We ran DFT-r2SCAN on the (31-1) surface of Rb2Mg3H8 (space group C2/m) and found that its E<sub>vac</sub> − E<sub>VBM</sub> is 5.05 eV. We ran DFT-r2SCAN on cubic ScRhTe(1 1 0) (space group F-43m) and found that its E<sub>vac</sub> − E<sub>VBM</sub> is 3.59 eV. We ran DFT-r2SCAN on orthorhombic ZnGaAlO<sub>4</sub>(0 0 1) (space group Imma) and found that its E<sub>vac</sub> − E<sub>VBM</sub> is 6.58 eV. When the (001) surface of orthorhombic Sr2Ge (space group Pnma) is calculated with DFT-r2SCAN, the E<sub>vac</sub> − E<sub>VBM</sub> is 2.47 eV. When the (1 1 0) face of tetragonal SrN<sub>2</sub> (strontium diazenide) (space group I4/mmm) is calculated with DFT-r2SCAN, the E<sub>vac</sub> − E<sub>VBM</sub> is 1.88 eV. We ran DFT-r2SCAN on monoclinic AlSI(0 0 1) (space group P2<sub>1</sub>/m) and found that its E<sub>vac</sub> − E<sub>VBM</sub> is 5.78 eV. We ran DFT-r2SCAN on orthorhombic Cs<sub>2</sub>PdBi<sub>2</sub>(0 1 0) (space group Cmcm) and found that its E<sub>vac</sub> − E<sub>VBM</sub> is 2.42 eV. When pyrite-type magnesium ditelluride(1 0 0) is calculated with r2SCAN+rVV10, the E<sub>vac</sub> − E<sub>VBM</sub> is 5.29 eV. We ran DFT-r2SCAN on the (0 1 0) face of orthorhombic TlO(OH) (space group Pmn2<sub>1</sub>) and found that its E<sub>vac</sub> − E<sub>VBM</sub> is 6.02 eV. We ran DFT-r2SCAN on monoclinic SrBiO<sub>3</sub>(1 0 0) (space group P2<sub>1</sub>/c) and found that its E<sub>vac</sub> − E<sub>VBM</sub> is 3.99 eV. We ran DFT-r2SCAN on half-Heusler LiMgSb(1 1 0) and found that its E<sub>vac</sub> − E<sub>VBM</sub> is 5.34 eV. When monoclinic MgTeO<sub>4</sub>(0 1 0) (space group P2/c) is calculated with DFT-r2SCAN, the E<sub>vac</sub> − E<sub>VBM</sub> is 7.64 eV. When rhombohedral CdGaPS(11-20) (space group R3m) is calculated with DFT-r2SCAN, the E<sub>vac</sub> − E<sub>VBM</sub> is 5.76 eV. We ran DFT-r2SCAN on tetragonal ZnBeO<sub>2</sub>(1 0 2) (space group I-42d) and found that its E<sub>vac</sub> − E<sub>VBM</sub> is 6.64 eV. When monoclinic BaSrSiO<sub>4</sub>(1 0 -1) (space group P2<sub>1</sub>/m) is calculated with DFT-r2SCAN, the E<sub>vac</sub> − E<sub>VBM</sub> is 4.13 eV. When monoclinic InTeS(1 1 0) (space group P2<sub>1</sub>/c) is calculated with r2SCAN+rVV10, the E<sub>vac</sub> − E<sub>VBM</sub> is 5.05 eV.